1. C₅HfNb₂Si₂ (P3m1, no. 156): vdW-DF2 formation energy -0.09 eV per atom
2. PdSe₂Zr₆ (P6̄2m, no. 189): DFT (PBEsol) elastic constant C33 194.8 GPa, elastic constant C44 66.71 GPa, Poisson's ratio (Hill average) 0.300, longitudinal speed of sound in a polycrystal 5.260 km/s, transverse speed of sound in a polycrystal 2.811 km/s, elastic Debye temperature 347.4 K
3. B₂Cu₂SSe₃ (Pc, no. 7): DFT (PBEsol) (remark: doubtful: it relaxed to a cell whose proportions differ from the given one's by over 8%) volume 15.8 Å³ per atom
4. CsLuTe₂ (P6₃/mmc, no. 194): BEEF-vdW hole mass (harmonic mean over directions) 0.414 m_e
5. Ba₄HgPb₂ (R3̄m, no. 166): hybrid DFT (HSE06) calculated band gap 0.44 eV
6. HfMo₄O₁₆Zr (C2, no. 5), ε_biax = +1% in the (001) plane, all other strains zero: DFT (r2SCAN) mean distance to the nearest neighbour 1.834 Å, shortest distance from Hf to its first shell of neighbours 2.122 Å, longest distance from Hf to its first shell of neighbours 2.314 Å
7. Au₂CuS₄Sb (I4̄2m, no. 121): DFT (PBEsol) density of states within about 0.2 eV of the Fermi level 0.456 states/eV per atom
8. S₁₀Sn₃Ta₂ (P3̄m1, no. 164), constrained to the Ta₂Sn₃Se₁₀ lattice: HSE06+D3(BJ) density of states within about 0.4 eV of the Fermi level 0.232 states/eV per atom
9. MgIn7La4Pt2Li2 (P1), -0.5% biaxial strain in the (001) plane: DFT (PBEsol) volume 23.2 Å³ per atom
10. CoSbTa₅V (Pmm2, no. 25): SevenNet-l3i5 (machine-learned potential) formation energy -0.07 eV per atom
11. Al₅RhZr (P4/mmm, no. 123), biaxially strained by -0.8% in the (100) plane: hybrid DFT (HSE06) calculated band gap 0.00 eV
12. Cd₂HgS₂Se (P3m1, no. 156): Stillinger-Weber (force field) volume 25.9 Å³ per atom